DFT results

Within r2SCAN+rVV10 on r2SCAN geometries, Li interstitial in hydrogenated amorphous silicon carbonitride (a-SiCN:H, 39 at.% H) (most stable site in each amorphous cell, cell-averaged) (remark: not checked against measurements; the glass is a bond-switching model; charge or spin leaves the guest in some cells) is found to have a (0/+1) CTL above the VBM of 2.72 eV.

an adlayer of atomic O on Mo/Si-terminated tetragonal MoSi2(110) (1.25 nm² cell) was studied in rev-vdW-DF2, where its surface work function at 0.8 adsorbates/nm² equals 4.52 eV, its layer-averaged Bader charge of the adsorbates at a surface density of 0.8 nm⁻² equals -1.51 e, its surface work function at 2.4 adsorbates/nm² equals 4.68 eV, its layer-averaged Bader charge of the adsorbates at a surface density of 2.4 nm⁻² equals -1.51 e, its surface work function at 5.6 adsorbates/nm² equals 5.02 eV and its layer-averaged Bader charge of the adsorbates at a surface density of 5.6 nm⁻² equals -1.54 e.

The reaction Mg(C5H5)2(g) + H* → MgC5H5* + C5H6(g) (exchange with a surface group; the molecule's C atom bonds to the surface group's H atom, and the rest of the molecule stays on the surface) at a surface P atom on H-capped GaP(001)-2×2 (dimers with one H each, 1.18 nm² simulation cell) was studied in transition-state theory on rev-vdW-DF2//r2SCAN+rVV10 (remark: not checked against measurements), where its log10 k<sub>ads</sub>→TS (k in s⁻¹) at 400 °C equals 6.1, its log10 k<sub>ads</sub>→TS (k in s⁻¹) at 550 °C equals 7.4 and its log10 k<sub>ads</sub>→TS (k in s⁻¹) at 700 °C equals 8.2.

The H-H pair (H<sub>i</sub>–H<sub>i</sub>) in HfO<sub>2</sub> (hafnium(IV) oxide) (space group Pca2<sub>1</sub>, orthorhombic) (charge +1, spin 1/2, about C1 symmetry, nucleus: O with 4 Hf at 2.12 to 2.21 Å, 2.55 Å from the atom with the most spin) was studied in HSE06 (remark: this charge is never the stable one; the electron may be partly the host's own), where its p-orbital spin population in the atom's PAW sphere equals 0.015 electrons.

Within binary-encounter-Bethe (BEB) theory on Hartree-Fock orbitals with an ωB97M-V threshold, gaseous PF3 (name: phosphorus trifluoride) (remark: not checked against measurements) is found to have a ⟨σ<sub>ion</sub> v⟩ for Maxwellian electrons at kT_e = 2 eV of 2.7e-17 m³/s, a ⟨σ<sub>ion</sub> v⟩ for Maxwellian electrons at kT_e = 3 eV of 3e-16 m³/s, a ⟨σ<sub>ion</sub> v⟩ for Maxwellian electrons at kT_e = 5 eV of 2.8e-15 m³/s and a ⟨σ<sub>ion</sub> v⟩ for Maxwellian electrons at kT_e = 10 eV of 2.1e-14 m³/s.

A Zn atom (bonded to 4 O; 3.63 Å from the defect) at interstitial H (charge +1; as a hydroxyl; nearest metals Ga at 2.3 Å, In at 2.4 Å, Ga at 2.5 Å, Ga at 2.8 Å and In at 3.0 Å) in amorphous phase of In-Ga-Zn-O with 2:1:1 cation stoichiometry was studied in r²SCAN (remark: not checked against measurements; a learned potential made the glass; without the cell's charged background, about 0.2 eV higher per unit of positive charge; with the core hole its sign may differ), where its Zn 1s BE shift (initial state only) vs. mean Zn BE of the defect-free film equals 0.40 eV and its change in the atom's initial-state Zn 1s binding energy on introducing the defect equals 0.08 eV.

N on O's site next to N on O's site in alpha-Al2O3 (space group R-3c) (charge +1, spin 1/2, about C1 symmetry, nucleus: Al with 5 O at 1.84 to 1.98 Å and 1 N at 2.00 Å, 2.83 Å from the atom with the most spin) was studied in r2SCAN on HSE06 geometries, where its ²⁷Al nuclear quadrupole coupling constant (NQCC) equals 2.66 MHz and its Voronoi spin population of the atom equals 0.032 electrons.

Within PBEsol ΔSCF on r2SCAN geometries, an O interstitial in InP (indium monophosphide) (charge 0, atom: O with 1 P at 1.58 Å and 1 In at 2.09 Å, part of the defect) (remark: such values missed their lab check; one k-point can split like atoms by about 0.3 eV) is found to have an O 1s core-level shift with respect to O_P in the +1 charge state of -0.43 eV.

Within PW6B95-D3(BJ)//ωB97X-D3(BJ), the gas-phase addition reaction of MoO<sub>2</sub>I<sub>2</sub> with NH<sub>3</sub> giving Mo(NH<sub>2</sub>O)(OH)I<sub>2</sub> (remark: not checked against measurements) is found to have an enthalpy of reaction at 298 K of 175.9 kJ mol⁻¹.

an adlayer of atomic P on Ni-terminated δ-Ni<sub>2</sub>Si(100) (axes b < a < c) (lateral cell area: 1.05 nm²) was studied in rev-vdW-DF2 (remark: at best metastable in rev-vdW-DF2), where its surface work function at 17.2 adsorbates/nm² equals 4.60 eV and its layer-averaged Bader charge of the adsorbates at a surface density of 17.2 nm⁻² equals -0.10 e.

Ti2Rh6B (space group Fm-3m) (r2SCAN structure) was studied in PBEsol, where its average carrier speed at the Fermi level equals 4.55 ×10⁵ m/s.

Within r2SCAN+rVV10, monoclinic (P21/c) ZrO2 with Ba on 3.12% of the cation sites and compensating vacancies on 1.56% of the O sites (clamped to the polar phase's (001) plane at +2% biaxial strain, in its own lowest orientation, one quasi-random Zr31BaO63 cell) (remark: not checked against measurements) is found to have an average clamped static dielectric constant of 19.9, a static permittivity normal to the film at fixed strain, with its long axis in the film's plane and its twofold axis in the film's plane of 22.2, a ⟨ε<sub>∞</sub>⟩ of 4.83, a lowest eigenvalue of the clamped static dielectric tensor of 16.9, an intermediate principal value of the clamped static dielectric tensor of 20.6 and a highest principal component of the static clamped-strain permittivity of 22.3.

Ge-substituted ZrO<sub>2</sub> (monoclinic, P21/c) with a Ge cation fraction of 25% (fully relaxed, single Zr<sub>24</sub>Ge<sub>8</sub>O<sub>64</sub> SQS) was studied in LDA (remark: not checked against measurements; the monoclinic phase is strongly distorted), where its computed E<sub>g</sub> (counting any defect levels) equals 3.28 eV.

Within LAK on r2SCAN geometries, an O atom (bonded to 1 In and 2 Ga at 1.81 to 2.17 Å) in amorphous InGaO_x (In/Ga = 1/2) (defect-free quenched configuration #2) (remark: such values missed their lab check; a learned potential made the glass) is found to have a C_Q (e²qQ/h) of ¹⁷O of 5.39 MHz.

Within PBEsol ΔSCF on r2SCAN+rVV10 geometries, a Ti atom (bonded to 4 O, and to O of the surface) of intact adsorbed Ti(OMe)4 on amorphous SiO2 with 4.1 OH per nm² (coverage 0.69 per nm²) (remark: not checked against measurements; one small patch, and a learned potential made the glass; the surface is metastable, as it has a lower form; less sure for a transition metal in a compound) is found to have a core-level Ti 2p3/2 binding-energy shift (relative to Ti bonded to 4 O in gaseous Ti(OMe)4) of 0.59 eV.

Within RPBE on rescaled r2SCAN geometries, a free-standing (112) slab, 0.23 nm thick, of Al<sub>3</sub>Ti (titanium trialuminide) (space group I4/mmm, tetragonal) (D022 structure, 1 atomic layer) (remark: not checked against measurements) is found to have an excess energy with respect to bulk at 0 K of 1.210 eV/atom and an excess energy normalized by the nominal surface area at 0 K of 1.38 J/m².

TaRh2 (space group Pnma) (r2SCAN structure, axes b < a < c) was studied in r2SCAN + Boltzmann transport with a constant mean free path (remark: this method missed its lab check), where its 295 K ordinary Hall coeff. (low field, B along a, − for electrons, + for holes) equals 2.92 ×10⁻¹⁰ m³/C, its normal Hall coefficient at 295 K (low field along b, negative for n-type conduction) equals 8.01 ×10⁻¹⁰ m³/C, its low-field ordinary R<sub>H</sub> (295 K, H ∥ c) equals 11.4 ×10⁻¹⁰ m³/C and its ordinary ⟨R<sub>H</sub>⟩ (295 K, B → 0, orientation average) equals 7.43 ×10⁻¹⁰ m³/C.

Within r2SCAN + Boltzmann transport with electron-phonon scattering, the zirconium copper silicide ZrCuSi<sub>2</sub> (space group P4/nmm, tetragonal) (remark: this method missed its lab check on Hall coefficients for a constant mean free path) is found to have a 295 K ordinary Hall coeff. (low field, B along a, − for electrons, + for holes) of 5.25 ×10⁻¹⁰ m³/C, a low-field ordinary R<sub>H</sub> (295 K, H ∥ c) of 0.470 ×10⁻¹⁰ m³/C, an ordinary ⟨R<sub>H</sub>⟩ (295 K, B → 0, orientation average) of 3.65 ×10⁻¹⁰ m³/C and a lattice-scattering-limited Hall mobility at 295 K based on averages over directions of 16 cm² V⁻¹ s⁻¹.

Within PBEsol ΔSCF on r2SCAN+rVV10 geometries, a C atom (in CH3O3S; bonded to 3 H and S) of reacted MeSO3H (split into CH3O3S (on Mo) and H (on O)) on Mo(110), with half a layer of O in threefold hollows (2×1) (coverage 0.89 per nm²) (remark: its lab check passed, but had no case like this; other products may be lower; the hole is probably overscreened in this small cell) is found to have a C 1s core-level binding energy relative to E<sub>F</sub> (calibrated against one experimental peak) of 286.13 eV.

Within HSE06 on r2SCAN geometries, a Ga atom (bonded to 5 O; 3.79 Å from the defect) at an O vacancy (charge 0; the missing O was bonded to 1 In and 2 Ga; nearest metals Ga at 1.6 Å, In at 1.6 Å, Ga at 2.7 Å, Ga at 3.0 Å and In at 3.2 Å) in amorphous InGaO_x (In/Ga = 1/1) (remark: such values missed their lab check; a learned potential made the glass) is found to have a ⁷¹Ga quadrupolar coupling constant C_Q of -14.8 MHz.

the gas-phase reaction AsEt3 → AsEt2 + Et was studied in a collision-limit estimate on CCSD(T)//PBE0-D3(BJ) (remark: not checked against measurements), where its upper-limit estimate of log10(k<sub>∞</sub> / s⁻¹) at T = 200 °C equals -8.9, its upper-limit estimate of log10(k<sub>∞</sub> / s⁻¹) at T = 300 °C equals -3.8 and its upper-limit estimate of log10(k<sub>∞</sub> / s⁻¹) at T = 400 °C equals -0.3.

Within CCSD(T)//PBE0-D3(BJ), the gas-phase reaction AlMe2(OMe) → AlHMe2 + HCHO (remark: not checked against measurements) is found to have a reaction enthalpy at 298 K of 224.9 kJ mol⁻¹.

Co substituting for Ga in beta-gallium sesquioxide (octahedral Ga site, neutral charge state, defect concentration 1 × 10²⁰ cm⁻³, T = 300 K, RTA) was studied in r2SCAN + T-matrix and Boltzmann transport (remark: this method missed its lab check), where its phonon frequency at 50% cumulative lattice thermal conductivity equals 2.3 THz and its phonon mean free path Λ corresponding to a normalized cumulative thermal conductivity of 50% equals 83 nm.

Within ωB97M(2)//PBE0-D3(BJ), the gas-phase reaction SiH2I2 → SiI2 + H2 (remark: the same calculation in ωB97M-V missed its lab check) is found to have a single-step enthalpy barrier at 298 K of 271.4 kJ mol⁻¹.

Within HSE06, W substituting for Nb in trigonal lithium metaniobate (μ<sub>i</sub> = μ<sub>i</sub>(pure element) for every species) (remark: a hybrid suits this metal reservoir poorly; not checked against measurements) is found to have a formation energy with the Fermi level at midgap of 1.41 eV, a favored charge state for the Fermi level at the gap center of 1 e, an energy of formation for net charge +1 with the electron chemical potential at the VBM of -1.21 eV, an energy of formation for net charge 0 with the electron chemical potential at the VBM of 3.12 eV and an energy of formation for net charge -1 with the electron chemical potential at the VBM of 7.63 eV.

The H-B pair (H<sub>i</sub>–B<sub>N</sub>) in hexagonal boron nitride (experimental lattice parameters, charge state -1, Cs symmetry) was studied in r²SCAN, where its shortest B–H bond length at the defect equals 1.210 Å and its total spin moment m<sub>spin</sub> equals 0 μB.

An In atom (bonded to 6 O at 2.09 to 2.38 Å) in non-crystalline InGaZnO<sub>4</sub> (defect-free quenched configuration #2) was studied in HSE06 on r2SCAN geometries (remark: such values missed their lab check, which had only other elements; a learned potential made the glass), where its C_Q (e²qQ/h) of ¹¹⁵In equals 203 MHz.

Within PBE0-D3(BJ)//ωB97X-D3(BJ), the removal of one oxygen atom from an isolated MoOS<sub>2</sub> molecule to leave MoS<sub>2</sub> (remark: not checked against measurements) is found to have a bond strength (BDE, 0 K) of 5.64 eV.

An H that isn't a hydroxyl's at an O vacancy holding one H (charge 0; with one electron trapped on metals) in amorphous phase of In-Ga-Zn-O with 5:1:6 cation stoichiometry was studied in r²SCAN (remark: not checked against measurements; a learned potential made the glass; such forms are almost never the stable ones; most sites may ionize in a larger cell; some sites aren't minima in HSE06), where its ¹H hyperfine Fermi contact term (6-site average) equals 86 MHz, its lowest ¹H Fermi contact hyperfine coupling among 6 sites equals 11 MHz, its ¹H Fermi contact hyperfine coupling (highest of 6 sites) equals 324 MHz and its 1σ width of the distribution of ¹H isotropic hyperfine couplings over 6 sites equals 119 MHz.

Within r2SCAN ΔSCF on HSE06 geometries, a Si atom (bonded to 1 F at 1.64 Å and 3 Si at 2.32 to 2.37 Å; bonded to the added F; 1.0 Å into the Si from the interface) at a Si dangling bond (backed by three Si, a centre of the Pb family) with added F (charge 0; 0.9 Å into the Si from the interface) in a stack of Si<sub>4</sub>O<sub>5</sub>N<sub>2</sub> on (001) silicon (remark: atoms' shifts narrowly missed their lab check; one small model of the interface; the frozen core made Si's shifts 12% too large in test molecules) is found to have a Si 2p core-level shift relative to the mean binding energy inside defect-free Si of 1.03 eV.

the gas-phase dissociation acnac⁻ → CH3NCCHC(O)CH3 + CH3⁻ (parent molecule: the neutral radical of the 4-methylamino-3-penten-2-onato ligand) was studied in ωB97M-V//ωB97X-D3(BJ) (remark: not checked against measurements), where its energy change on dissociation at 0 K equals 3.83 eV.

Within r2SCAN+rVV10, supported Ni_3 cluster on bare β-phase Si<sub>3</sub>N<sub>4</sub>(0001) (lowest-energy 3D or upright configuration) (remark: the surface is metastable, as it has a lower form) is found to have a shortest Ni-Ni distance in the cluster of 2.28 Å, a shortest adsorbate–N(surface) distance of 2.04 Å, a net atomic charge summed over the cluster, Bader method of 0.70 e, a sum of the Hirshfeld spin moments of the cluster atoms of 2.8 μB and an E<sub>adh</sub> (vs. isolated cluster at its as-adsorbed geometry, positive if bound) of 5.82 eV.